DFT results

Formula & System & Method & Remark & Activation energy for reaction out of the adsorbed state from the Arrhenius equation at 250 °C [eV] & Base-10 logarithm of the unimolecular rate constant from the adsorbed state in s⁻¹ at 250 °C & log10 of the reactive sticking probability at 250 °C \\
\hline
amorphous HfO$_{2}$ surface bearing 6.7 OH groups per nm² & reaction O-H* + Y(MeCp)3 → O-Y(MeCp)2* + MeCpH (Y(MeCp)3 = tris(methylcyclopentadienyl)yttrium) at a full inhibitor layer of aniline (bound by aniline + OH* → C6H6N* + H2O; 4.2 per nm²), 1.19 nm² slab cell, gas phase at 10 Pa & transition-state theory on rev-vdW-DF2//r²SCAN+rVV10 & not checked against measurements; a surface atom is drawn up, over an unknown barrier; from a constrained structure, not a true saddle; one patch of a glass that a learned potential made; with estimated vibrations & 3.16 & -19.3 & -31.3 \\